Computed values

Compound  Space group  Method  Lowest optical phonon frequency at Γ (imaginary shown as negative) [cm-1]  Average κL at 300 K [W/(m K)]  Directionally averaged lattice thermal conductivity at 300 K without isotope scattering [W/(m K)]
Hg₃STe₂  Cmc2₁  DFT-PBEsol  19.45  0.704  0.706